Simulation summary

At the r2SCAN level, Nb₂SrO₄ [Pbcm, no. 57] shows a formation energy from the elements of -2.9 eV/atom.
At the r2SCAN+rVV10 level, Cd₂Mg₂OF₆ [Fd3̄m, no. 227] shows a formation energy from the elements of -3.1 eV/atom.
According to r2SCAN, V₈RuCu₇O₃₂ [C2/m, no. 12] has a formation energy from the elements of -1.7 eV/atom.
According to r2SCAN, NiSbO₄ [I4₁md, no. 109] has a formation energy from the elements of -1.3 eV/atom.